Computed values

Calculations on BSeF in Amm2 (lattice fixed to that of BSF) with PBEsol+D3(BJ) (remark: without LO-TO splitting) yield a highest zone-center phonon frequency of 1341 cm⁻¹.
With SCAN, we obtain for AlBNP in Pmc21 (ε_biax = +3% in the (100) plane, all other strains zero) a calculated smallest direct gap of 1.287 eV.
With HSE, we obtain for MnIrCaSi2 in I-4m2 an elastic constant C13 of 69.37 GPa, an elastic constant C33 of 214.5 GPa, an elastic constant C44 of 87.27 GPa, a largest spin moment on one atom of 3.703 μB, a Poisson's ratio (Hill average) of 0.194 and a longitudinal speed of sound in a polycrystal of 5.212 km/s.
Calculations on In7Sn3 in C2/m with GGA-PBEsol yield a lattice constant a of 16.23 Å, a lattice constant b of 4.859 Å, a lattice constant c of 6.620 Å, a density of 7.423 g/cm³, a mean distance to the nearest neighbour of 3.225 Å and a β of the conventional cell of 96.44 °.
Calculations on MnK2F2Cl4 in I4/mmm with WC yield a mean electron effective mass of 1.06 electron masses.
With DFT-LDA, we obtain for InRu2Hf in P4/mmm a volume of 16 Å³ per atom.
With PET-MAD-S 1.6 (machine-learned potential), we obtain for PbSnCd2As4 in I-42m a formation energy of -0.1 eV per atom.
With PBEsol+DMFT, we obtain for Ti2SiGe in P2/m a largest lasting moment of a d shell in the paramagnet of 0.090 μB, a largest instantaneous moment of a d shell of 1.613 μB and a mass enhancement of the quasiparticles of 1.149.
Calculations on SnTaSe2 in P-6m2 (-2.25% uniaxial strain parallel to [1-100]) with HSE yield a lowest optical phonon at the zone centre (negative if imaginary) of 32.07 cm⁻¹.
Calculations on PbBaSO6 in P312 (lattice fixed to that of RaPbSO6) with r²SCAN (remark: without LO-TO splitting) yield a highest zone-center phonon frequency of 688 cm⁻¹.
With HSE, we obtain for AlBa2Si3 in Imm2 a density of states within about 0.2 eV of the Fermi level of 0.430 states/eV per atom.
When unstrained BiNbO4 (phase not stated) is measured, the band gap is 2.6 eV. Calculations on bismuth niobate in Cmc21 ((001) plane strained biaxially by -1%) with r²SCAN yield a calculated band gap of 2.8 eV.